Simulation summary

crystal  system  functional  result
intermediate local minimum on the gas-phase silylation path from RuF₅ + Si₂Cl₆ to Ru(SiCl₃)F₄ + SiCl₃F  quartet, reactive bonds: old Ru-F and new Si-F only  ωB97X-D3(BJ)  Si-F distance (bond that the reaction forms) 1.63 Å; Si-F Mayer bond order (bond that the reaction forms) 0.91
third transition state in the aqueous cleavage of the Si-F bond of Si(SiH3)3-F (a cluster model of silicon after a halogen's etch) by water  4 further explicit waters, in pure water, associative path; at this point: Si-F breaks and 3 H transfers  B3LYP-D4/C-PCM  Si-F distance (bond to the leaving group) 2.060 Å; magnitude of the imaginary frequency 551 cm-1